Task: estimate the r2SCAN result for substitutional C on an O site near the amorphous SiO2/amorphous InGaZnO4 interface (a-InGaZnO4 side of interface 1, d = 1.7 Å) (remark: one site in one model; one charge is only metastable; includes a wider rearrangement of the stack; an unsure charge correction; the same calculation in HSE06 missed its lab check).
Answer: transition level above valence band of amorphous InGaZnO4 (+4/+3) 2.87 eV

Q: What does HISS give for substitutional tin (Sn_Ga) with additional fluorine near the a-HfO2/a-InGaZnO4 heterointerface (a-InGaZnO4 side of interface 1, d = 1.1 Å) (remark: one site in one model; the passivant doesn't stay bonded at the defect; includes a wider rearrangement of the stack; involves a charge at which the stack's own anions bond to each other; the same calculation in HSE06 missed its lab check)?
A: The transition level above valence band of amorphous InGaZnO4 (+2/0) is 2.11 eV.

Q: What does TASK give for a Ga vacancy with 2 added H near the amorphous Al2O3/amorphous InGaZnO4 interface (a-InGaZnO4 side of interface 1, d = 2.2 Å) (remark: one site in one model; a metastable level in HSE06; the glass itself may hold the carrier; the passivant doesn't stay bonded at the defect; includes a wider rearrangement of the stack; an unsure charge correction; the same calculation in HSE06 missed its lab check)?
A: The transition level above valence band of amorphous InGaZnO4 (0/-1) is 0.28 eV.